C18H18N4O4 (space group P-1) by r2SCAN+rVV10 => mean Bader basin volume V<sub>Bader</sub> of C 9.5 Å3, mean Bader basin volume V<sub>Bader</sub> of H 6.3 Å3, mean Bader basin volume V<sub>Bader</sub> of O 16.2 Å3, mean Bader basin volume V<sub>Bader</sub> of N 11.1 Å3
yttrium manganese fluoride (YMnF<sub>5</sub>) (space group C2/c) by r2SCAN+U => mean atomic volume 15.5 Å^3/atom
Tl2PbCuCl6 (space group I4mm) by r2SCAN+rVV10 => density of states at the Fermi level with spin-orbit coupling 0.15 per eV per atom
La-Y-Al compound LaY<sub>5</sub>Al<sub>4</sub> (space group P4/mmm) by DFT-r2SCAN => mean atomic volume 25.9 Å^3/atom
rubidium cerium terbium sulfide (Rb<sub>4</sub>Ce<sub>3</sub>TbS<sub>8</sub>) (space group R-3m) by r2SCAN+rVV10 shifted to the HSE06 gap => static index of refraction (electronic only) 2.01, high-frequency dielectric constant ε<sub>∞</sub> 4.02, optical constant n at 589 nm 2.06, zero-frequency electronic birefringence Δn(0) 0.090, Δn at 589 nm 0.106, Abbe number V<sub>d</sub> 22
potassium bismuth vanadium oxide (K<sub>3</sub>Bi<sub>2</sub>V<sub>3</sub>O<sub>12</sub>) (space group C2/c) by DFT-r2SCAN => formation energy per atom -2.29 eV per atom
C<sub>4</sub>H<sub>6</sub>BF<sub>4</sub>LiO<sub>2</sub> (space group P2<sub>1</sub>2<sub>1</sub>2<sub>1</sub>) by r2SCAN+rVV10 => elastic stiffness constant C<sub>44</sub> 1.8 GPa, elastic stiffness constant C<sub>55</sub> 8.0 GPa, elastic stiffness constant C<sub>66</sub> 5.0 GPa
scandium nickel silicide (Sc<sub>2</sub>Ni<sub>3</sub>Si) (space group P6<sub>3</sub>/mmc) by DFT-r2SCAN => imaginary part of the dielectric constant due to interband transitions at 3 eV 13, imaginary part of the dielectric constant due to interband transitions at 5 eV 7.0